Calculations on the band of the skeletal bend at B bonded to two Cl and O (one mode per cell) at the reacting site after the step O-H* + BCl3 → O-BCl2* + HCl on α-cristobalite SiO2(101) with 4.9 single silanols per nm² (1.6 nm² cell) with DFT-PBEsol (remark: not checked against measurements; the product may have lower forms; less sure, as it couples to atoms that were held; rough, from few k-points) yield an IR intensity per cell summed over both in-plane directions of 13 km/mol. With r2SCAN+rVV10, we obtain for the band of the wag of H bonded to Mo and Si (2 modes per cell) at the reacting site after the step SiH2Cl2 → SiH2Cl* + Cl* on bare Mo(110) surface (1.1 nm² cell) (remark: not checked against measurements; the product may have lower forms) an absolute IR intensity A per cell (E-field perpendicular to the surface) of 0.5 km/mol. Calculations on the band of the rock of CH3 bonded to Si (the 3rd highest in wavenumber of 3 such; one mode per cell) at the reacting site after the step SiHMe3 → SiMe3* + H* on bare Ir(111) (1.0 nm² cell) with rev-vdW-DF2 (remark: not checked against measurements; the product may have lower forms) yield an absolute IR intensity A per cell (E-field perpendicular to the surface) of 0.0 km/mol. Calculations on the band of the bend of SiH bonded to Ge and two Si (2 modes per cell) at the reacting site after the step GeH4(g) → GeH3* + H* (at two bonded surface atoms (bare Ge and bare Ge)) on otherwise H-covered Si(110) (1.3 nm² cell) with r2SCAN+rVV10 (remark: not checked against measurements; the product may have lower forms) yield an absolute IR intensity A per cell (E-field perpendicular to the surface) of 1.4 km/mol. With DFT-PBEsol, we obtain for the band of the symmetric Ru-O stretch of O bonded to C and three Ru (mixed with the skeletal bend at Ru bonded to O and 9 Ru; motion of the slab's own bonds; one mode per cell) at the reacting site before the step OMe* + H* → MeOH (earlier: MeOH dissociates at a bond to H) on bare Ru(0001) (1.0 nm² cell) (remark: not checked against measurements) an absolute IR intensity A per cell (E-field perpendicular to the surface) of 0.2 km/mol. Calculations on the band of the umbrella of CH3 bonded to In (2 modes per cell) at the reacting site after the step InMe3 → InMe2* + Me* on bare Rh(111) surface (1.0 nm² cell) with r2SCAN+rVV10 (remark: not checked against measurements; the product may have lower forms) yield an absolute IR intensity A per cell (E-field perpendicular to the surface) of 12 km/mol. With r2SCAN+rVV10, we obtain for the band of the bend of OH bonded to two Al (mixed with the Si-O stretch of O bonded to two Al and Si; the higher in wavenumber of 2 such; 7 modes per cell) at the reacting site before the step O-SiMe3* + ZnEt2 → O-ZnEt* + SiMe3Et (earlier: SiMe3(NMe2) binds at O-H and loses NMe2 as HNMe2) on hydroxylated α-Al2O3(0001) surface with 15.3 bridging OH groups per nm² (1.4 nm² cell) (remark: not checked against measurements) an absolute IR intensity A per cell (E-field perpendicular to the surface) of 300 km/mol. Calculations on the band of the symmetric C-H stretch of CH3 bonded to N (one mode per cell) at the reacting site after the step SiMe3(NMe2) → SiMe3* + NMe2* on p(2×2) buckled-dimer reconstruction of clean Ge(100) (1.3 nm² cell) with r2SCAN+rVV10 (remark: not checked against measurements; the product may have lower forms) yield an absolute IR intensity A per cell (E-field perpendicular to the surface) of 8.6 km/mol. With DFT-PBEsol, we obtain for the band of the torsion of OH bonded to Ga (one mode per cell) at the reacting site before the step O-GaMe2* + H2O → O-GaMe(OH)* + CH4 (earlier: GaMe3 binds at O-H and loses Me as CH4) on amorphous InGaZnO4 with 6.9 OH/nm² (1.2 nm² cell) (remark: not checked against measurements; one small patch, and a learned potential made the glass; noisy force constants) an absolute IR intensity A per cell (E-field perpendicular to the surface) of 2.9 km/mol. With DFT-PBEsol, we obtain for the band of the rock of NH2 bonded to Si (2 modes per cell) at the reacting site after the step N-H* + Si(nPr)Cl3 → N-Si(nPr)Cl2* + HCl on NH2/NH-terminated β-Si3N4(0001) (6.0 NH2 nm⁻², 6.0 NH nm⁻²) (1.5 nm² cell) (remark: not checked against measurements; the product may have lower forms; rough, from few k-points) an IR intensity per cell summed over both in-plane directions of 250 km/mol.